Calculated properties

C2H2N2S2 in Pbca, pressure: 3 GPa by HSE06+D3(BJ) (remark: doubtful: the cells may differ in a second way, such as a distortion that only some of them made, so their differences needn't come from the stated change) -> theoretical bandgap energy 3.7 eV
LuScMn4C4 in F222, +3.6% biaxial strain in the (001) plane by MVS -> theoretical bandgap energy 0.0 eV
PbCd4Se5 in I-4 by GW (G0W0 from PBE) -> theoretical bandgap energy 2.2 eV
V6NiGe in Pm-3 by PBEsol -> theoretical bandgap energy 0.0 eV
VCo3Ge3Si in R3 by HSE06 -> theoretical bandgap energy 0.0 eV
ReFe2Al intermetallic in F-43m, keeping the MnFe2Al lattice by PBEsol+DMFT -> theoretical bandgap energy 0.0 eV
Pb5SnSe6 (lead tin selenide) in P-3m1, uniaxially strained by +2% along [0001] by optB86b-vdW (remark: doubtful: the gap is so narrow that the bands may be crossed or inverted) -> theoretical bandgap energy 0.1 eV
LuHBrI in P3m1 by TASK -> theoretical bandgap energy 4.3 eV
Nb2MnAu9 intermetallic in P4/mmm by PBEsol+DMFT -> theoretical bandgap energy 0.0 eV
HfTiMo2N2 (hafnium titanium molybdenum nitride) in Pm, [001], [010] shear strain component = +6.75% by LDA -> theoretical bandgap energy 0.0 eV
RbKCl2F12 in R-3, (11-20)-plane biaxial strain: +2% by M06-2X -> theoretical bandgap energy 7.5 eV
TlSbTe2 in R-3m by SCAN0 -> theoretical bandgap energy 0.9 eV
LaMnSbO6 in P312, pressure: 6 GPa by HISS -> theoretical bandgap energy 5.0 eV
BiNbO4 in Cmc21, +1% uniaxial strain along [100] by LDA -> theoretical bandgap energy 2.3 eV; vs experimental value: unstrained BiNbO4 (phase not stated): band gap = 3.5 eV
BaCa3Se4 in Imma by HSE06 -> theoretical bandgap energy 2.9 eV
CuAu5In2 intermetallic in Pmm2, (010)-plane biaxial strain: +1% by WC -> theoretical bandgap energy 0.0 eV
Ru3Pt2Ni in P3m1 by HSE06 -> theoretical bandgap energy 0.0 eV
Ga3Al5PAs7 in R3m, at 1.5 GPa by HSE06 -> theoretical bandgap energy 1.9 eV
Sc2In2AlN5 (scandium indium aluminum nitride) in R3m, R3m chemical order, 12% hetero-pairs by HSE06 -> theoretical bandgap energy 2.6 eV
hexagonal Fe3Ge by LDA -> theoretical bandgap energy 0.0 eV
Cs2UO4 in Cmmm, +2% uniaxial strain along [100] by DD-r2SCANH (remark: doubtful: the step to a band edge, which was taken from another method's bands, may not hold here) -> theoretical bandgap energy 6.0 eV
HgClI in P21/m, on the lattice of CdClI by rev-vdW-DF2 -> theoretical bandgap energy 1.2 eV
C2H3P5O2 in P212121 by HISS -> theoretical bandgap energy 1.9 eV
AgBiTe2 in I-42d by TM -> theoretical bandgap energy 0.7 eV; vs experimental value: AgBiTe2 (rocksalt (B1), Fm-3m): band gap = 0.3 eV
Ba2HgS3 (barium mercury sulfide) in Pnma by r2SCAN+rVV10 -> theoretical bandgap energy 1.7 eV
TiZr3S4Se4 in P3m1, keeping the TiW3S4Se4 lattice by r²SCAN -> theoretical bandgap energy 0.0 eV
Co2Pt3Ni2 intermetallic in I4mm by HSE06 (remark: doubtful: the cell isn't fully relaxed) -> theoretical bandgap energy 0.0 eV
CdSn5Te6 (cadmium tin telluride) in C2/m, (001)-plane biaxial strain: +1% by HSE06 -> theoretical bandgap energy 0.0 eV
CdHgSSe in P3m1, (0001)-plane biaxial strain: -0.8% by PBEsol -> theoretical bandgap energy 0.0 eV
SnHg4Se2Te3 in R3m by HSE06 -> theoretical bandgap energy 0.0 eV
NbCo6Si5 (niobium cobalt silicide) in Cmmm, pressure: 6 GPa by r²SCAN -> theoretical bandgap energy 0.0 eV
Pb2Ge3C in P3m1 by BLYP -> theoretical bandgap energy 0.0 eV